Task: estimate the r²SCAN result for cadmium selenide (CdSe) in R3m, rhombohedral (remark: without LO-TO splitting).
Answer: highest zone-center phonon 195 cm⁻¹

Task: estimate the optB88-vdW result for the Ti-Hf-Nb-In compound Ti₆Hf₂NbIn₃ in Cmmm, orthorhombic (remark: doubtful: it includes the strain energy of another functional's geometry).
Answer: formation energy -0.10 eV per atom

Task: estimate the PET-OMat-S+D3(BJ) (machine-learned potential) result for AgLaTe2 in R-3m.
Answer: shear modulus (Hill average) 12.29 GPa, Young's modulus (Hill average) 33.95 GPa, elastic constant C11 78.02 GPa, elastic constant C12 38.15 GPa, elastic constant C13 37.41 GPa and elastic constant C33 55.61 GPa

Q: What does RPA@r2SCAN give for Hf₂N₂Se in P6₃/mmc, hexagonal?
A: The formation energy is -1.77 eV per atom.

Q: What does PET-OMAD-S (machine-learned potential) give for Ag4Au2In in Cm?
A: The transverse speed of sound in a polycrystal is 1.538 km/s and the elastic Debye temperature is 199.9 K.

Q: What does r²SCAN give for sodium lead iridium hydride (NaPbIrH₆) in F-43m, cubic (remark: without LO-TO splitting)?
A: The highest zone-center phonon is 2035 cm⁻¹.

Q: What does BEEF-vdW give for the Y-Zn-Ga compound Y₃Zn₂Ga in P-3m1, trigonal?
A: The formation energy is -0.47 eV per atom.

Q: What does PET-MAD-S 1.6 (machine-learned potential) give for dhcp Pd in P6₃/mmc, hexagonal (remark: without LO-TO splitting)?
A: The highest zone-center phonon is 220 cm⁻¹.